Simulation summary

Task: estimate the r2SCAN result for an O atom (bonded to 2 In and 2 Zn at 1.90 to 2.29 Å) in amorphous In-Zn oxide (In:Zn = 1:1) (defect-free, quenched sample 2) (remark: such values missed their lab check; a learned potential made the glass).
Answer: quadrupole coupling C_Q of ¹⁷O 2.73 MHz and field-gradient asymmetry η 0.15